Formula  Space group  System  Functional  Calculated band gap [eV]  measured
trigonal lanthanum yttrium oxide  #156  at 10 GPa  PW91  4.08  -
tetragonal ordered Hf$_{0.5}$Ti$_{0.5}$O$_{2}$  #115  -  GW (G₀W₀@PBE)  3.90  Hf0.5Ti0.5O2 (orthorhombic, Pbcn): optical gap 3.42 eV (nanostructure, nanocrystalline sputtered film, allowed indirect transition, optical transmission)
trigonal ordered GaSe$_{0.625}$S$_{0.375}$  #156  +1% biaxial strain in the (0001) plane  PBE+D3(BJ)  0.81  -
Al$_{6}$Te$_{3}$SeS$_{2}$  -  nanosheet  HSE06@PBE  2.38  -
monoclinic ordered Mg$_{0.2}$Cd$_{0.8}$O  #8  -  DFT (r2SCAN)  0.55  -
zinc-blende scandium mononitride  -  -  hybrid DFT (HSE06)  3.60  ScN (Fm-3m): band gap 0.9 eV
rhombohedral ordered Na$_{0.5}$Li$_{0.5}$Cl$_{0.5}$I$_{0.5}$  #160  at 1 GPa  DFT-PBE  3.34  -
rutile hafnia  #136  -  DFT (r2SCAN)  4.42  HfO2 (phase not stated): band gap 5.5 eV
rhombohedral In$_{6}$AlSb$_{5}$As$_{2}$  #160  -  DFT-PBEsol  0.00  -
trigonal MgZn$_{5}$Se$_{3}$Te$_{3}$  #156  +1.12% shear strain between [11-20] and [0001]  HSE06@PBE  1.55  -
monoclinic In$_{2}$GaYN$_{4}$  #6  -1% uniaxial strain along [001]  GW (G₀W₀@PBE)  1.18  -
hexagonal YNbN$_{2}$S  #187  -  DFT-PBE  0.19  -
monoclinic Ta$_{3}$VO$_{10}$  #6  -  DFT-PBEsol  1.42  -
orthorhombic niobium(V) oxide  #59  +0.75% biaxial strain in the (010) plane  HSE06@PBE  4.23  unstrained Nb2O5 (phase not stated): band gap 3.49 eV (approximate)
SnReTe4  P-6m2  -  DFT (LDA)  0.00  -
tetragonal BaSnZr$_{2}$O$_{6}$  #123  -  B3LYP  4.62  -